* the gas-phase dissociative ionization e⁻ + IrCp(C2Me2)(CO) → IrCp(C2Me2)⁺ + CO + 2 e⁻, C2Me2: 2-butyne: PBE0-D3(BJ)//ωB97X-D3(BJ) (remark: not checked against measurements) thermochemical threshold energy at 0 K 8.37 eV
* gas-phase dissociative electron attachment e⁻ + SiCpF3 → SiCpF2⁻ (rearranged) + F: ωB97M-V//ωB97X-D3(BJ) (remark: not checked against measurements) thermochemical threshold energy at 0 K 4.63 eV
* dissociative attachment process e + SiH(OSiH3) → H + Si(OSiH3)⁻ in the gas phase: ωB97M-V//ωB97X-D3(BJ) (remark: not checked against measurements) thermochemical threshold energy at 0 K 2.52 eV
* the gas-phase ion-pair formation e⁻ + ZrMe(OMe) → ZrMe⁺ + OCH3⁻ + e⁻: PBE0-D3(BJ)//ωB97X-D3(BJ) (remark: not checked against measurements; a ground state's spin is unsure) thermochemical threshold energy at 0 K 9.65 eV
* gas-phase electron-impact dissociative ionization SnH2(NH2)2 + e⁻ → NH2⁺ + SnH2(NH2) + 2e⁻: PBE0-D3(BJ)//ωB97X-D3(BJ) (remark: not checked against measurements) thermochemical threshold energy at 0 K 14.09 eV
* the gas-phase ion-pair formation e⁻ + GaMe2(dmp) → GaMe(dmp)⁺ + CH3⁻ + e⁻, dmp: 3-dimethylaminopropyl: r2SCAN-D4//ωB97X-D3(BJ) (remark: not checked against measurements) thermochemical threshold energy at 0 K 7.96 eV
* gas-phase EI fragmentation GaCl(OH2) + e⁻ → [Ga(OH2)]⁺ + Cl + 2e⁻: ωB97M-V//ωB97X-D3(BJ) (remark: not checked against measurements) thermochemical threshold energy at 0 K 9.93 eV
* the gas-phase dissociative electron attachment e⁻ + ReO3H → ReO2H + O⁻: CCSD(T)//ωB97X-D3(BJ) (remark: not checked against measurements; some of this molecule's thresholds have a large triples correction; a ground state's spin is unsure) thermochemical threshold energy at 0 K 5.33 eV
* gas-phase dipolar dissociation e⁻ + Mo(C6H6)(CO) → Mo(C6H6)⁻ + CO⁺ + e⁻: ωB97M-V//ωB97X-D3(BJ) (remark: not checked against measurements) thermochemical threshold energy at 0 K 15.66 eV
* gas-phase dissociative ionization e⁻ + GaH2(SiMe3) → GaH(SiMe3) + H⁺ + 2 e⁻: PBE0-D3(BJ)//ωB97X-D3(BJ) (remark: not checked against measurements) thermochemical threshold energy at 0 K 16.79 eV
* OH⁻ formation from gaseous IrO(OH) by electron-induced ion-pair dissociation, leaving IrO⁺: ωB97M-V//ωB97X-D3(BJ) (remark: not checked against measurements) thermochemical threshold energy at 0 K 12.04 eV
* gas-phase negative ion formation via e⁻ + ScCl2I → ScClI + Cl⁻: ωB97M-V//ωB97X-D3(BJ) (remark: not checked against measurements; unsure, as CCSD(T) disagrees) thermochemical threshold energy at 0 K 1.39 eV
* the gas-phase dissociative ionization e⁻ + W(CO)3(NH3) → W(CO)3 + NH3⁺ + 2 e⁻: ωB97M-V//ωB97X-D3(BJ) (remark: not checked against measurements) thermochemical threshold energy at 0 K 11.71 eV
* Cu⁺ + Br⁻ ion-pair channel in gas-phase electron–CuBr collisions: CCSD(T)//ωB97X-D3(BJ) (remark: not checked against measurements) thermochemical threshold energy at 0 K 7.76 eV
* gas-phase EI fragmentation pathway PbCl4 + e⁻ → PbCl3 + Cl⁺ + 2e⁻: r2SCAN-D4//ωB97X-D3(BJ) (remark: not checked against measurements) thermochemical threshold energy at 0 K 15.46 eV
* gas-phase dissociative electron attachment e⁻ + MoO2EtCl → Mo(O)EtCl⁻ (rearranged) + O: B2GP-PLYP-D3(BJ)//ωB97X-D3(BJ) (remark: not checked against measurements) thermochemical threshold energy at 0 K 4.34 eV